Formula & Symmetry & Method & Remark & Result \\
\hline
Ag2SnSeTe2 & Cmc21 & mBEEF & - & formation energy from the elements -0.22 eV atom⁻¹ \\
MgS₃Te₃Zn₅ & #156 & PET-OMAD-S (machine-learned potential) & without LO-TO splitting & maximum zone-center phonon frequency (no LO-TO splitting) 375 cm-1 \\